DFT results

amorphous In-Ga oxide (In:Ga = 3:1), In atom (bonded to 6 O; 3.49 Å from the defect) at interstitial H (charge -1; as H on metal; nearest metals In at 1.9 Å, In at 2.0 Å, In at 3.2 Å, In at 3.4 Å and In at 3.5 Å); HSE06 on r²SCAN geometries (remark: such values missed their lab check, which had only other elements; a learned potential made the glass; usually not the lowest form at this charge); quadrupole coupling C_Q of ¹¹⁵In 149 MHz